AgZn2AlSe4 [I-42m], (100)-oriented surface, 14.4 Å thick by HISS => ionization potential 6.70 eV